| Compound | Space group | System | Theory | Remark | Result |
|---|---|---|---|---|---|
| gas-phase dissociative electron attachment e⁻ + MoEt → Mo + C2H5⁻ | - | - | B2GP-PLYP-D3(BJ)//ωB97X-D3(BJ) | not checked against measurements | thermochemical threshold at 0 K 2.26 eV |
| Si(100)-(2×1):OH,H (1 OH + 1 H per dimer, all OH on one side of the row) | - | reaction O-H* + BCl3 → O-BCl2* + HCl (first ligand exchange), in-plane supercell area of 1.18 nm² | transition-state theory on HSE06-D3(BJ)//r²SCAN+rVV10 | r2SCAN+rVV10 missed its lab check on barriers | base-10 logarithm of the forward reaction rate (s⁻¹ per vacant site) for the gaseous reactant at 1 Torr and 200 °C 1.6; base-10 logarithm of the forward reaction rate (s⁻¹ per vacant site) for the gaseous reactant at 1 Torr and 300 °C 1.5; base-10 logarithm of the forward reaction rate (s⁻¹ per vacant site) for the gaseous reactant at 1 Torr and 400 °C 1.4; log10(k_f/s⁻¹) at 100 °C starting from the adsorbed pre-reaction complex 0.0; log10(k_f/s⁻¹) at 200 °C starting from the adsorbed pre-reaction complex 2.8; log10(k_f/s⁻¹) at 300 °C starting from the adsorbed pre-reaction complex 4.6 |
| gas-phase EI fragmentation pathway SiFClBr + e⁻ → SiFCl + Br⁺ + 2e⁻ | - | - | CCSD(T)//ωB97X-D3(BJ) | not checked against measurements | thermochemical threshold at 0 K 13.65 eV |
| amorphous In-Ga-Zn oxide (In:Ga:Zn = 3:1:1) | - | O atom (neighbours In at 2.14 Å (which has 6 O), In at 2.19 Å (6 O), In at 2.21 Å (6 O), In at 2.35 Å (5 O); 3.03 Å from the defect) at interstitial H (charge -1; as H on metal; nearest metals In at 1.7 Å, In at 2.1 Å, In at 3.1 Å, In at 3.5 Å and Ga at 4.0 Å) | r2SCAN | such values missed their lab check; a learned potential made the glass; usually not the lowest form at this charge; includes a lasting rearrangement of the glass | oxygen-17 quadrupolar coupling C_Q 2.33 MHz; EFG tensor asymmetry 0.61 |
| gas-phase silylation TiCpCl3 + Si2H6 → Ti(SiH3)CpCl2 + SiH3Cl | - | - | ωB97M-V//ωB97X-D3(BJ) | - | ratio of the Eckart tunneling-corrected to the uncorrected rate constant for the highest TS at 100 °C 1.1; ratio of the Eckart tunneling-corrected to the uncorrected rate constant for the highest TS at 200 °C 1; ratio of the Eckart tunneling-corrected to the uncorrected rate constant for the highest TS at 300 °C 1; ratio of the Eckart tunneling-corrected to the uncorrected rate constant for the highest TS at 400 °C 1 |
| gaseous CoFCl | - | name: chlorofluorocobalt | binary-encounter-Bethe (BEB) theory on Hartree-Fock orbitals with an ωB97M-V threshold | not checked against measurements; Hartree-Fock's electronic state may differ from DFT's | total electron impact ionisation cross-section at 100 eV 7.07 Å²; total electron impact ionisation cross-section at 200 eV 6.08 Å²; total electron impact ionisation cross-section at 500 eV 3.91 Å²; total electron impact ionisation cross-section at 1000 eV 2.48 Å² |
| Si0.5Ge0.5(100)-(2×1), with one H on each dimer atom | - | surface Ge atom (bonded to 2 H and 2 Ge; 0.1 Å above the adsorbate-free surface's top heavy atom) beside reacted H2O2 (split into 2 × OH (on Si)), coverage 0.82 per nm² | PBEsol ΔSCF on r²SCAN+rVV10 geometries | one random arrangement of the alloy; a 3p hole stands in for the 3d one; other products may be lower | Ge 3d5/2 BE (vs. E_vac of the adsorbate-free surface, one-point calibration to experiment) 34.23 eV; XPS chemical shift of Ge 3d5/2 from the substrate component 0.55 eV |
| HBr(a) → Br(a) + H(a) on the Mo(110) surface predosed with nitrogen to a coverage of 8.0 atoms/nm² | - | in-plane cell area 1.12 nm² | optB88-vdW//rev-vdW-DF2 | the same calculation in rev-vdW-DF2 missed its lab check on clean surfaces' barriers; the layer rearranges into a higher form than its reference, and a lower one may exist; the barrier may be far too high, as the top wasn't joined to the reactant; no saddle, as the path falls straight to the products | top of the proposed energy profile, referenced to the adsorbed reactant 0.56 eV; proposed-path peak energy vs. separately adsorbed products 1.71 eV |
| gaseous BeO⁺ | - | doublet, cation of: beryllium monoxide | ωB97X-D3(BJ) | - | Hirshfeld charge on Be 1.14 e; Hirshfeld charge on O -0.14 e; Hirshfeld spin population on the Be atom 0.08; Hirshfeld spin population on the O atom 0.92 |
| Nb(110) bearing 3.3 terrace Br per nm² | - | etch step *NbBr + *Br → NbBr2(g) (the Nb is an adatom, and takes Br from the terrace), surface area of 1.23 nm² per cell | r²SCAN+rVV10 | the open-shell product is less sure | ZPE correction to ΔE_r to the separated products -0.04 eV |
| glassy InGaZnO4 | - | In atom (bonded to 4 O and 1 H; to 5 O without the defect; 2.41 Å from the defect) at an O vacancy holding one H (charge +1; as H on metal; the missing O was bonded to 1 In, 1 Ga and 1 Zn; nearest metals Ga at 1.8 Å, Zn at 2.1 Å, In at 2.4 Å, Zn at 3.0 Å and Ga at 3.5 Å) | r2SCAN | such values missed their lab check, which had only other elements; a learned potential made the glass; includes a lasting rearrangement of the glass | ¹¹⁵In nuclear quadrupole coupling constant (C_Q) -342 MHz; EFG tensor asymmetry 0.57 |
| amorphous-state HfF4 | - | ligand transfer F* + BCl3 → Cl* + BFCl2, which hands Cl to a top Hf atom (originally bonded to 6 F), surface area of 1.39 nm² per cell | ωB97M-V//r²SCAN+rVV10 | not checked against measurements; one site of one small amorphous model | pre-reaction adsorption energy, negative for a bound state -0.65 eV; energy of the separated products relative to the separated reactants -0.44 eV; energy of reaction from the isolated reactants to the adsorbed products, without desorption -0.75 eV; desorption energy (E_des) of the gas-phase product 0.32 eV |
| amorphous In-Ga oxide (In:Ga = 3:1) | - | In atom (bonded to 4 O; to 5 O without the defect; 2.63 Å from the defect) at an O vacancy holding one H (charge +1; as H on metal; the missing O was bonded to 2 In and 1 Ga; nearest metals Ga at 1.8 Å, In at 2.6 Å, In at 2.6 Å, Ga at 2.9 Å and In at 3.6 Å) | r2SCAN | not checked against measurements; a learned potential made the glass; without the cell's charged background, about 0.2 eV higher per unit of positive charge; with the core hole its sign may differ | initial-state contribution to the In 1s binding energy shift from the average over In atoms in the defect-free film 0.21 eV; defect-induced initial-state shift in the In 1s binding energy of the same atom -0.18 eV |
| β-Si3N4 | P63/m | V_N center, charge 0, spin 1/2, on the N site with 3 Si at a mean 1.73 Å, about Cs symmetry, nucleus: Si with 3 N at 1.75 to 1.77 Å, 2.99 Å from the atom with the most spin | HSE06 | the isotropic part lacks core polarization | ²⁹Si A-tensor principal component of least magnitude -63.3 MHz; intermediate-magnitude principal value of the ²⁹Si hyperfine tensor -68.9 MHz; ²⁹Si HF tensor principal value A_ii (largest in magnitude) -95.2 MHz |
| polar orthorhombic (Pca21) HfO2 with Sc on 6.25% of the cation sites and Nb on 6.25% of the cation sites | - | stress-free, one quasi-random Hf28Sc2Nb2O64 cell, uniform polarization reversal with the polar and spacer layers swapping roles | LDA | the same calculation in r2SCAN+rVV10 missed its lab check; another path to the same state is lower; real films switch at far lower fields | intrinsic E_c from the steepest slope of the path (forward) 20.6 MV/cm; E_c,int from the path's maximum slope, backward direction 20.4 MV/cm |
| clean Co(0001) | - | Mo(C6H6)2 adsorbed, A = 0.84 nm² per cell | transition-state theory on r²SCAN+rVV10 | a structure isn't fully relaxed; crowded by its periodic images; the adsorbed molecule has a nearly broken bond | E_a(molecular desorption, 250 °C) in the Arrhenius rate law 2.10 eV; log10 of the pre-exponential factor for molecular desorption in s⁻¹ at 250 °C 16.9; 150 °C rate constant for desorption as the intact molecule, as log10(k/s⁻¹) -8.2; 250 °C rate constant for desorption as the intact molecule, as log10(k/s⁻¹) -3.4; 350 °C rate constant for desorption as the intact molecule, as log10(k/s⁻¹) -0.1; 450 °C rate constant for desorption as the intact molecule, as log10(k/s⁻¹) 2.2 |
| GaN(0001), with OH on three in four of the top Ga atoms and H2O on the rest | - | reaction O-H* + Hf(NMe2)4 → O-Hf(NMe2)3* + HNMe2 (first ligand exchange), A = 1.05 nm² per surface cell | HSE06-D3(BJ)//r²SCAN+rVV10 | r2SCAN+rVV10 missed its lab check on barriers; a barrierless path may exist; a lower path may exist; includes a rearrangement after desorption; the polar slab has an unscreened field | overall kinetic barrier for reaction and desorption (largest cumulative climb between any state and a later one) 0.40 eV |
| single Ti dopant replacing a host atom 2.1 Å under the Cu(111) surface | - | - | BEEF-vdW on rescaled rev-vdW-DF2 geometries | the same calculation in rev-vdW-DF2 missed its lab check on pure metals | substitutional formation energy E_form (Ti supplied by solid titanium, Cu removed to solid copper) 0.27 eV; E_seg (vs. equivalent site 4.1 Å deep, negative when this site is preferred) 0.06 eV |
| complex of MoO(CH3)F3 with Al(CH3)2F formed when MoOF4 and Al(CH3)3 exchange ligands in the gas phase | - | multiplicity = 1 | ωB97X-V | - | r(Mo–F) of the scissile bond 2.22 Å; bond order (Mayer) of the Mo–F bond broken on going from reactants to products 0.33; r(Al–C) of the scissile bond 3.42 Å; bond order (Mayer) of the Al–C bond broken on going from reactants to products 0.00; Mo–C distance (bond formed in the reaction) 2.11 Å; Mo-C Mayer bond order (bond formed by the reaction) 1.16 |
| α-quartz SiO2 | P3221 | interstitial F next to interstitial H, net spin 1 μB at charge -1 and 0 μB at charge -2 | DD-r²SCAN | one charge is never the lowest (negative U); the pair isn't bound at some charges; such values missed their lab check | vertical emission energy for recombination of a conduction band electron with the defect in charge state -1 0.70 eV; vertical photoionization energy for electron emission from charge state -2 5.67 eV; E_em for hole capture at q = -2 (vertical, if radiative) 4.91 eV; vertical hole photoionization energy of the defect in charge state -1 9.89 eV |
| the reaction SiF(CH3)3* → SiF(CH3)2* + CH3* on Ru(0001) | - | - | rev-vdW-DF2 | this method missed its lab check | E_TS − E_IS, with the adsorbed reactant as initial state 0.79 eV; transition-state level on the energy profile, with the gas-phase reactant as zero 0.33 eV |
| In at the coincidence interface of Cu(111) with bcc Ta(110) | - | substituting for Cu 3.1 Å from the interface plane, one solute atom per 0.78 nm², matched at 14:10 surface cells, rotated by 10.2°, Ta strained by 3.1% and -2.7% | r2SCAN | not checked against measurements; an idealized interface, with no sites tried inside the Ta | energy of the segregated solute minus that of the solute on a substitutional site in bulk Cu -0.30 eV |
| the reaction CHNH2* → CHNH* + H* on N/Ti-terminated TiN(100) | - | - | harmonic transition-state theory on optB88-vdW//rev-vdW-DF2 | the same calculation in rev-vdW-DF2 missed its lab check on barriers; the barrier may be too low, as DFT didn't follow the whole path | log10 of the rate constant of the forward reaction in s⁻¹ at 200 °C 5.4; log10 of the rate constant of the forward reaction in s⁻¹ at 300 °C 7.0; log10 of the rate constant of the forward reaction in s⁻¹ at 400 °C 8.1; log10 of the reverse rate constant in s⁻¹ at 300 °C, per site at unit coverages 5.2 |
| isolated neutral Hf–Os diatomic system | - | lowest-energy electronic state found | scalar-relativistic r²SCAN | - | HOMO level at 0.45 Å separation -3.20 eV; HOMO level at 0.5 Å separation -3.01 eV; HOMO level at 0.6 Å separation -2.44 eV; HOMO level at 0.7 Å separation -2.49 eV; HOMO level at 0.8 Å separation -2.59 eV; HOMO level at 0.9 Å separation -3.14 eV |